DFT results

Formula, Space group, System, Functional, Remark, Result
Si(001) surface covered with SiO₂, -, "Si dangling bond (backed by three Si, a centre of the Pb family) near the interface, 0.9 Å into the Si from interface 1, total charge 0, reaction: Si-F + H2O → Si-OH + HF", HISS, one path at one site in one model; the reactants have a lower arrangement; not checked against measurements, forward energy barrier 0.98 eV
bare Ni(111), -, "ordered monolayer of the phosphonic acid C11H25O4P (R-PO(OH)2 → RPO3H* + ½ H2, R = 11-hydroxyundecyl)", rev-vdW-DF2, this kind of calculation missed its lab check, "surface coverage that minimizes the energy per molecule (out of 3.21, 3.85 and 4.81) 4.81 molecules/nm²"
cubic AlSb, "F4̄3m, no. 216", "copper interstitial at the Sb-core 30-degree Shockley partial, Burgers vector 1/6⟨112⟩, line along ⟨110⟩, glide plane (111), core structure: glide set, with its core atoms paired along the line, one defect per 17.5 Å of line", HSE06 on r²SCAN geometries, not checked against measurements, "most stable charge state at the dislocation core with the Fermi level at mid-gap -1 e; most stable charge state in the bulk with the Fermi level at mid-gap 1 e; charge transition level ε(+1/-1) in the bulk, relative to the VBM 1.24 eV"
monoclinic ZrO₂, -, "(Si_Zr + Nb_Zr) complex, ground-state structure at each charge state q", HSE06 hybrid DFT, the supercell may bias an open shell's anisotropy; not checked against measurements, "formation energy relative to the unstrained crystal at -1.5% hydrostatic volume strain, defect charge 0 -32 meV; formation energy relative to the unstrained crystal at +1.5% hydrostatic volume strain, defect charge 0 30 meV; change in defect formation energy at -2% biaxial strain in the (001) plane for charge state 0 -388 meV; change in defect formation energy at +2% biaxial strain in the (001) plane for charge state 0 179 meV; formation energy relative to the unstrained crystal at -1% strain under [100] uniaxial stress, defect charge 0 29 meV; formation energy relative to the unstrained crystal at +1% strain under [100] uniaxial stress, defect charge 0 -34 meV"